First-principles data

Within DD-PBE0, O vacancy in amorphous In–Ga–O with a cation ratio In:Ga of 2:1 (sample size 30 (sites that can act as electron traps), Fermi level at EC) (remark: a learned potential made the glass; not checked against measurements) is found to have a share of sites whose stable charge is +2 of 60 % and a share of sites whose stable charge is 0 of 40 %. Within r²SCAN, O vacancy in amorphous In–Zn–O with a cation ratio In:Zn of 5:1 (sample size 21 (sites that can act as electron traps), Fermi level at EC) (remark: a learned potential made the glass; not checked against measurements) is found to have a share of sites whose stable charge is +2 of 90 % and a share of sites whose stable charge is 0 of 10 %. Within HISS, vacancy–hydrogen complex with two H in one V_O in low-density amorphous InGaZnO4 (5.24 g/cm³) (sample size 8 (sites that can act as electron traps), Fermi level at EC) (remark: a learned potential made the glass; not checked against measurements) is found to have a share of sites whose stable charge is +2 of 50 %, a share of sites whose stable charge is 0 of 38 % and a share of sites whose stable charge is +1 of 12 %. Within HSE06 (relaxed in HSE06), an O vacancy in amorphous In-Ga oxide (In:Ga = 3:1) (25 sampled sites that can trap electrons, Fermi level at the conduction band minimum) (remark: a learned potential made the glass; not checked against measurements) is found to have a share of sites whose stable charge is +2 of 84 % and a share of sites whose stable charge is 0 of 16 %. two H sitting in one O vacancy of amorphous In-Ga-Zn oxide having In:Ga:Zn = 2:1:2 (sample size 7 (sites that can act as electron traps), Fermi level at EC) was studied in HSE06 (remark: a learned potential made the glass; not checked against measurements), where its share of sites whose stable charge is +2 equals 100 %. oxygen vacancy in amorphous In–Ga–Zn–O (In:Ga:Zn = 10:1:1) (sample size 25 (sites that can act as electron traps), Fermi level at EC) was studied in HISS (remark: a learned potential made the glass; not checked against measurements), where its share of sites whose stable charge is +2 equals 76 % and its share of sites whose stable charge is 0 equals 24 %. an O vacancy holding two H in amorphous Ga-Zn oxide (Ga:Zn = 1:2) (7 sampled sites that can trap electrons, Fermi level at the conduction band minimum) was studied in HSE06 (remark: a learned potential made the glass; not checked against measurements), where its share of sites whose stable charge is +2 equals 57 % and its share of sites whose stable charge is 0 equals 43 %. two H sitting in one O vacancy of amorphous In-Ga-Zn oxide having In:Ga:Zn = 3:1:1 (sample size 8 (sites that can act as electron traps), Fermi level at EC) was studied in r²SCAN (remark: a learned potential made the glass; not checked against measurements), where its share of sites whose stable charge is +2 equals 100 %. Within r²SCAN, oxygen vacancy in amorphous In–Ga–Zn–O (In:Ga:Zn = 1:1:2) (sample size 32 (sites that can act as electron traps), Fermi level at EC) (remark: a learned potential made the glass; not checked against measurements) is found to have a share of sites whose stable charge is +2 of 78 % and a share of sites whose stable charge is 0 of 22 %.